Simulation summary

Calculations on a surface Ta atom (bonded to 3 N, and to Ru of the adsorbate; level with the adsorbate-free surface's top heavy atom; one of 3 alike) beside reacted RuO4 (split into Ru (on Ta) and 4 × O (on Ta)) on bare θ-TaN(0001), ending in Ta (adsorbate coverage of 1.12 per nm²) with PBEsol ΔSCF on r2SCAN+rVV10 geometries (remark: its lab check passed, but had no case like this; the surface is metastable, as it has a lower form; other products may be lower) yield a ΔE_B(Ta 4f7/2) relative to the substrate line of -0.56 eV.